First-principles data

r2SCAN+rVV10 run on Ba-doped tetragonal (P42/nmc) Hf0.25Zr0.75O2 with Ba on 6.25% of cation sites and compensating vacancies on 3.12% of O sites, unstressed, disorder represented by a single Zr23Hf7Ba2O62 quasirandom cell (remark: this method missed its lab check; the tetragonal cell is distorted, and is tetragonal only on average) finished: energy above the polar orthorhombic phase (Pca2_1) = 3.0 meV per formula unit
PBEsol run on tetragonal (P42/nmc) Hf0.5Zr0.5O2 with Sc on 3.12% of the cation sites and H on 1.56% of the anion sites, stress-free, one quasi-random Zr16Hf15ScO63H cell (remark: the same calculation in r2SCAN+rVV10 missed its lab check) finished: energy above the polar orthorhombic phase (Pca2_1) = 48.0 meV per formula unit
r2SCAN+rVV10 run on Al-doped tetragonal ZrO2 (P42/nmc) with 12.5% cation-site substitution, 3.12% of O sites vacant for charge compensation, and clustered dopants on neighbouring sites, relaxed lattice, Zr28Al4O62 simulation cell (remark: this method missed its lab check) finished: energy above the polar orthorhombic phase (Pca2_1) = -9.8 meV per formula unit
HSE06 on r2SCAN+rVV10 geometries run on La-doped antipolar o-Hf0.5Zr0.5O2 (Pbca), La on 6.25% of cation sites, 1.56% compensating and 3.12% uncompensated V_O as fractions of O sites, unstressed, disorder represented by a single Hf15Zr15La2O61 quasirandom cell (remark: not checked against measurements) finished: energy above the polar orthorhombic phase (Pca2_1) = -2.3 meV per formula unit
PBEsol run on Nb,N-codoped t-ZrO2 (P42/nmc) with 6.25% Nb on the cation sublattice and 3.12% N on the anion sublattice, unstressed, disorder represented by a single Zr30Nb2O62N2 quasirandom cell (remark: the same calculation in r2SCAN+rVV10 missed its lab check) finished: energy above the polar orthorhombic phase (Pca2_1) = 23.7 meV per formula unit
LDA run on Ag-doped tetragonal (P42/nmc) Hf0.5Zr0.5O2 with Ag on 6.25% of cation sites and compensating vacancies on 4.69% of O sites, unstressed, disorder represented by a single Hf15Zr15Ag2O61 quasirandom cell (remark: the same calculation in r2SCAN+rVV10 missed its lab check; the tetragonal cell is distorted, and is tetragonal only on average) finished: energy above the polar orthorhombic phase (Pca2_1) = -22.3 meV per formula unit
PBEsol run on tetragonal (P42/nmc) HfO2 with N on 1.56% and F on 1.56% of the anion sites, relaxed lattice, Hf32O62NF simulation cell (remark: the same calculation in r2SCAN+rVV10 missed its lab check; the tetragonal cell has distorted in this method) finished: energy above the polar orthorhombic phase (Pca2_1) = 69.8 meV per formula unit
r2SCAN+rVV10 run on monoclinic (P21/c) ZrO2 with N on 3.12% of the anion sites and F on 3.12% of the anion sites, stress-free, Zr32O60N2F2 cell (remark: not checked against measurements) finished: energy above the polar orthorhombic phase (Pca2_1) = -40.8 meV per formula unit
r2SCAN run on tetragonal (P42/nmc) HfO2 co-doped with 3.12 at.% Ba and 6.25 at.% Nb (cation basis), unstressed, disorder represented by a single Hf29Nb2BaO64 quasirandom cell (remark: the same calculation in r2SCAN+rVV10 missed its lab check; the tetragonal cell is distorted, and is tetragonal only on average) finished: energy above the polar orthorhombic phase (Pca2_1) = 43.0 meV per formula unit
LDA run on tetragonal (P42/nmc) HfO2 with Sc on 3.12% of the cation sites and V on 3.12% of the cation sites, stress-free, one quasi-random Hf30ScVO64 cell (remark: the same calculation in r2SCAN+rVV10 missed its lab check) finished: energy above the polar orthorhombic phase (Pca2_1) = 38.1 meV per formula unit
PBEsol run on Sc,H-codoped monoclinic HfO2 (P21/c) with Sc on 6.25% of cation sites and H on 3.12% of anion sites, unstressed, disorder represented by a single Hf30Sc2O62H2 quasirandom cell (remark: not checked against measurements) finished: energy above the polar orthorhombic phase (Pca2_1) = -64.8 meV per formula unit
LDA run on antipolar orthorhombic Pbca HfO2 with cation fractions of 6.25% scandium and 3.12% tungsten, unstressed, disorder represented by a single Hf29Sc2WO64 quasirandom cell (remark: not checked against measurements) finished: energy above the polar orthorhombic phase (Pca2_1) = -17.1 meV per formula unit
LDA run on m-phase HfO2 (P21/c) containing scandium at 12.5% and molybdenum at 6.25% of all cations, unstressed, disorder represented by a single Hf26Sc4Mo2O64 quasirandom cell (remark: not checked against measurements) finished: energy above the polar orthorhombic phase (Pca2_1) = -56.9 meV per formula unit
PBEsol run on Cr-doped tetragonal (P42/nmc) Hf0.5Zr0.5O2 with Cr on 12.5% of cation sites and compensating vacancies on 3.12% of O sites, unstressed, disorder represented by a single Hf14Zr14Cr4O62 quasirandom cell (remark: the same calculation in r2SCAN+rVV10 missed its lab check; the tetragonal cell is distorted, and is tetragonal only on average) finished: energy above the polar orthorhombic phase (Pca2_1) = 13.8 meV per formula unit
r2SCAN+rVV10 run on tetragonal (P42/nmc) Hf0.5Zr0.5O2 with Ca on 6.25% of the cation sites and Ta on 12.5% of the cation sites, stress-free, one quasi-random Hf13Zr13Ta4Ca2O64 cell (remark: this method missed its lab check; the tetragonal cell is distorted, and is tetragonal only on average) finished: energy above the polar orthorhombic phase (Pca2_1) = 31.5 meV per formula unit
LDA run on m-phase HfO2 (P21/c) containing barium at 6.25% and molybdenum at 6.25% of all cations, unstressed, disorder represented by a single Hf28Ba2Mo2O64 quasirandom cell (remark: not checked against measurements) finished: energy above the polar orthorhombic phase (Pca2_1) = -16.9 meV per formula unit
r2SCAN run on HfO2 in the monoclinic P21/c phase with cation-site fractions of 3.12% Al and 3.12% Y and a compensating O-site vacancy fraction of 1.56%, unstressed, disorder represented by a single Hf30AlYO63 quasirandom cell (remark: not checked against measurements) finished: energy above the polar orthorhombic phase (Pca2_1) = -56.5 meV per formula unit
r2SCAN run on antipolar orthorhombic Pbca Hf0.5Zr0.5O2 with cation fractions of 6.25% strontium and 12.5% tantalum, unstressed, disorder represented by a single Hf13Zr13Ta4Sr2O64 quasirandom cell (remark: not checked against measurements) finished: energy above the polar orthorhombic phase (Pca2_1) = -10.5 meV per formula unit
PBEsol run on tetragonal (P42/nmc) ZrO2 co-doped with 3.12 at.% Zn and 3.12 at.% W (cation basis), unstressed, disorder represented by a single Zr30ZnWO64 quasirandom cell (remark: the same calculation in r2SCAN+rVV10 missed its lab check) finished: energy above the polar orthorhombic phase (Pca2_1) = 13.1 meV per formula unit
LDA run on antipolar orthorhombic (Pbca) HfO2 with K on 6.25% of the cation sites and compensating vacancies on 4.69% of the O sites, stress-free, one quasi-random Hf30K2O61 cell (remark: not checked against measurements; the polar phase is strongly distorted) finished: energy above the polar orthorhombic phase (Pca2_1) = -28.4 meV per formula unit
r2SCAN run on tetragonal (P42/nmc) ZrO2 co-doped with 3.12 at.% Ba and 6.25 at.% Ta (cation basis), unstressed, disorder represented by a single Zr29Ta2BaO64 quasirandom cell (remark: the same calculation in r2SCAN+rVV10 missed its lab check; the tetragonal cell has distorted in this method) finished: energy above the polar orthorhombic phase (Pca2_1) = 21.3 meV per formula unit
r2SCAN+rVV10 run on magnesium- and molybdenum-codoped HfO2, space group Pbcn (No. 60), cation-site fractions 6.25% Mg and 6.25% Mo, unstressed, disorder represented by a single Hf28Mg2Mo2O64 quasirandom cell (remark: not checked against measurements) finished: energy above the polar orthorhombic phase (Pca2_1) = 39.2 meV per formula unit
r2SCAN run on monoclinic (P21/c) ZrO2 with Ca on 6.25% of the cation sites and Nb on 12.5% of the cation sites, stress-free, one quasi-random Zr26Nb4Ca2O64 cell (remark: not checked against measurements) finished: energy above the polar orthorhombic phase (Pca2_1) = -61.1 meV per formula unit
r2SCAN+rVV10 run on La,H-codoped monoclinic ZrO2 (P21/c) with La on 3.12% of cation sites and H on 1.56% of anion sites, unstressed, disorder represented by a single Zr31LaO63H quasirandom cell (remark: not checked against measurements) finished: energy above the polar orthorhombic phase (Pca2_1) = -21.2 meV per formula unit